{"formula": "Hf5Nb3C8", "sg": "P4/mmm", "case": "P4/mmm order with 50% unlike pairs", "xc": "SevenNet-l3i5 (machine-learned potential)", "energy relative to the P4/mmm ordering with 17% unlike pairs [meV/atom]": -14.66}